First-principles data

compound & space group & system & functional & remark & result & measured \\
\hline
In2Ag2GeSe6 & Cc & - & r2SCAN & - & computed max. energy gap near EF 0.860 eV; computed energy gap between occupied and unoccupied states 0.860 eV & optical gap 1.59 eV (single crystal, 200 K) \\
Ni2PdPtFe2(101) surface & P4/mmm & thickness t = 10.2 Å & LDA & - & computed VBM–CBM gap 0.00 eV & - \\
VMgGe & P4/nmm & - & PBEsol & - & computed VBM–CBM gap 0.00 eV & - \\
Bi3Sb3S4Te5 & P1 & sheet, 1 layer & rVV10 & - & conduction-band effective mass 0.12 m0 & - \\
TaWSe4 & Pmma & - & optB88-vdW & - & average DOS within approximately ±0.4 eV of the Fermi level 0.487 states/eV per atom & - \\
Sn2In(001) surface & I4/mmm & thickness t = 14.7 Å & r2SCAN+rVV10+SOC & doubtful & average DOS within approximately ±0.2 eV of the Fermi level 0.567 states/eV per atom & - \\
W2NiCoP4 & P-3m1 & - & r2SCAN & - & average DOS within approximately ±0.2 eV of the Fermi level 0.308 states/eV per atom & - \\
Ta4Rh5 & - & (100) film, about 8 Å thick ({110} on the underlying cubic axes), with Co for the outermost Rh & r2SCAN & doubtful: this method may have relaxed the cell to another structure than the given one & vacuum work function 4.14 eV & - \\